First-principles data

crystal  system  theory  remark  result
amorphous SiO2 with 4.1 OH/nm²  MoO2Cl2 adsorbed on a full inhibitor layer of octylphosphonic acid (bound by OctPO3H2 + OH* → PC8H18O3* + H2O; 4.1 per nm²), 1.45 nm² cell  transition-state theory on optB88-vdW//r2SCAN+rVV10  not checked against measurements; one patch of a glass that a learned potential made; the slab has a lower form; with estimated vibrations  lg(k_des/s⁻¹), molecular desorption, T = 250 °C 11.7; lg(k_des/s⁻¹), molecular desorption, T = 400 °C 12.8
bare TiN(100) surface  Mo(CO)6 adsorbed on a full inhibitor layer of acetylacetone (enol) (bound by Hacac → C5H7O2* + ½ H2; 3.4 per nm²), less one molecule per cell,, 1.78 nm² cell  transition-state theory on optB88-vdW//r2SCAN+rVV10  not checked against measurements; with estimated vibrations  lg(k_des/s⁻¹), molecular desorption, T = 150 °C 11.5; lg(k_des/s⁻¹), molecular desorption, T = 250 °C 12.5; lg(k_des/s⁻¹), molecular desorption, T = 350 °C 13.1
Cu (111), bare  (2,4-dimethylpentadienyl)(ethylcyclopentadienyl)ruthenium adsorbed on a full inhibitor layer of aniline (bound by aniline → C6H6N* + ½ H2; 5.4 per nm²), 1.48 nm² cell  transition-state theory on optB88-vdW//r2SCAN+rVV10  not checked against measurements; with estimated vibrations  lg(k_des/s⁻¹), molecular desorption, T = 150 °C 12.4
W (110), bare  H2 adsorbed on a full inhibitor layer of N,N-dimethylaniline (bound by PhNMe2 → C8H10N* + ½ H2; 2.0 per nm²), 1.48 nm² cell  transition-state theory on rev-vdW-DF2//r2SCAN+rVV10  r2SCAN+rVV10 missed its lab check on layers' densities and losses  lg(k_des/s⁻¹), molecular desorption, T = 250 °C 13.0; lg(k_des/s⁻¹), molecular desorption, T = 350 °C 13.0; lg(k_des/s⁻¹), molecular desorption, T = 450 °C 12.9